First-principles data

DFT (PBEsol) run on Pt3Cu2 [R-3m] finished: enthalpy of formation = 0.0 eV atom⁻¹
PET-OMAD-S (machine-learned potential) run on K2CAs2 [C2/m] finished: enthalpy of formation = 0.1 eV atom⁻¹
hybrid DFT (HSE06) run on YPdAsP [P4/nmm] (remark: doubtful: it includes the strain energy of another functional's geometry) finished: enthalpy of formation = -1.0 eV atom⁻¹
RPA@r²SCAN run on Ta2WTi [P4/mmm] finished: enthalpy of formation = 0.0 eV atom⁻¹
DFT (r2SCAN) run on Rb2Pt3S4 [Fmmm] finished: enthalpy of formation = -0.9 eV atom⁻¹
PET-MAD-S 1.6 (machine-learned potential) run on MgHf2C [R-3m] finished: enthalpy of formation = -0.6 eV atom⁻¹
RPA@r²SCAN run on Sc2InAlN4 [Pm] finished: enthalpy of formation = -1.2 eV atom⁻¹
DFT (PBEsol) run on Cr4AlGa [P4/mmm], 1 + 1 superlattice (remark: doubtful) finished: enthalpy of formation = -0.1 eV atom⁻¹
PET-OMat-S+D3(BJ) (machine-learned potential) run on BeAl2Te4 [I-4] finished: enthalpy of formation = -0.4 eV atom⁻¹
hybrid DFT (HSE06) run on RuAl2 [Pnma] finished: enthalpy of formation = -0.8 eV atom⁻¹
DFT (r2SCAN) run on ZrNi2Si2 [I4/mmm] finished: enthalpy of formation = -0.9 eV atom⁻¹
MACE-MPA-0 (machine-learned potential) run on Ru3Co2Ni [P3m1] finished: enthalpy of formation = 0.1 eV atom⁻¹
PET-MAD-S 1.6 (machine-learned potential) run on Li4AgAuSb2 [P-4m2], 1 + 1 superlattice finished: enthalpy of formation = -0.5 eV atom⁻¹
RPA@r²SCAN run on CsBiTe2 [R3m] finished: enthalpy of formation = -0.7 eV atom⁻¹
PET-OMat-S (machine-learned potential) run on TaCu2Pd [Pmmn] finished: enthalpy of formation = -0.1 eV atom⁻¹
DFT (r2SCAN) run on LaOH [F-43m] finished: enthalpy of formation = -2.4 eV atom⁻¹